rev-vdW-DF2//r²SCAN+rVV10 predicts that the reaction [C4H9S]* + AlCl3 → Cl* + [C4H9S]AlCl2* at a full inhibitor layer of butanethiol (bound by BuSH → C4H9S* + ½ H2; 5.7 per nm²), less one molecule per cell, on bare Ru(0001) slab (1.57 nm² cell) (remark: not checked against measurements; the separated products may be too high) has an E(separated products) − E(separated reactants) of 0.75 eV.
r²SCAN+rVV10//rev-vdW-DF2 gives the H-transfer step from adsorbed NH3 to the Mo(321) surface, NH3* → NH2* + H* (remark: not checked against measurements) a Δ_rE for separately adsorbed species of -1.47 eV.
rev-vdW-DF2//r²SCAN+rVV10 predicts that the reaction [C5H9O2]* + HfCp(NMe2)3 → NMe2* + [C5H9O2]Hf(C5H5)(NMe2)2 (HfCp(NMe2)3 = (cyclopentadienyl)tris(dimethylamido)hafnium) at a full inhibitor layer of pivalic acid (bound by tBuCOOH + OH* → C5H9O2* + H2O; 2.8 per nm²) on amorphous SiO2 with 4.1 OH per nm² (1.45 nm² cell) (remark: not checked against measurements; one patch of a glass that a learned potential made; the slab has a lower form) has an E(adsorbed products) − E(separated reactants) of -1.00 eV and an E(separated products) − E(separated reactants) of -0.90 eV.
RPBE//rev-vdW-DF2 gives the reaction CH2CCHC* → CHCCHC* + H* on Rh(111) (remark: not checked against measurements) a Δ_rE for separately adsorbed species of 0.11 eV.